Simulation summary

LaBi3, (100) film, about 9 Å thick ({110} on the underlying tetragonal axes), with Sb for the outermost Bi / GGA-PBEsol / vacuum work function: 3.66 eV
tetragonal Pd$_{6}$ZnSi (100) (I4/mmm), 10.1 Å thick layer / r²SCAN / vacuum work function: 4.88 eV
cubic TiNbVSn (110) (F-43m), 6.8 Å thick layer / r²SCAN (remark: doubtful) / vacuum work function: 4.38 eV
orthorhombic CaAs$_{2}$ (001) (Pnma), 5.2 Å thick layer / r²SCAN / vacuum work function: 3.47 eV
orthorhombic W$_{7}$Ag (100) (Cmmm), 4.7 Å thick layer / r²SCAN / vacuum work function: 4.20 eV
tetragonal W$_{3}$Si$_{4}$ (100) (I4/mmm), 4.8 Å thick layer / r²SCAN+SOC / vacuum work function: 4.66 eV
orthorhombic BaRu$_{2}$O$_{6}$ (100) (Pbam), 6.0 Å thick layer / r²SCAN+D3(BJ)-ATM / vacuum work function: 4.17 eV
tetragonal BaCaZn (110) (P4/nmm), 10.9 Å thick layer / r²SCAN / vacuum work function: 2.53 eV
TaPd$_{6}$Cu$_{5}$, (010)-cut slab, thickness ≈ 12 Å, indexed as {110} in the underlying tetragonal cell, Au substituted for the outermost Cu / HSE / vacuum work function: 4.85 eV
TiMoSi4 (C2/m), (001) surface, 14.1 Å film / r²SCAN+SOC / vacuum work function: 4.36 eV
Rh2NiIn3 (P-3m1), (10-10) surface, 3.9 Å film / WC / vacuum work function: 3.97 eV
Sr2Ir (Fm-3m), (110) surface, 7.6 Å film / r²SCAN / vacuum work function: 2.79 eV
monoclinic TiTa$_{2}$Nb$_{2}$ (110) (C2/m), 8.7 Å thick layer / GGA-PBEsol / vacuum work function: 4.08 eV
rhombohedral Nb$_{2}$CSb (11-20) (R-3m), 9.8 Å thick layer / r²SCAN / vacuum work function: 4.03 eV
tetragonal Ru$_{2}$CoAl$_{3}$ (100) (P4/nmm), 10.4 Å thick layer / HISS / vacuum work function: 4.82 eV
orthorhombic AuGa (110) (Pnma), 6.2 Å thick layer / HSE / vacuum work function: 4.38 eV